First-principles data

Calculations on Cu2HfS3 (space group #157) with DFT (PBE) yield a calculated least direct gap of 1.20 eV.